When CoPt2 (110) in I4/mmm (slab thickness = 3.8 Å) is calculated with HSE, the net magnetic moment μ is 1.08 μB/atom. When the (100) surface of Sr2Sc2Bi2S in I4/mmm (12.2 Å film) is calculated with HSE, the calculated E_gap is 0.00 eV.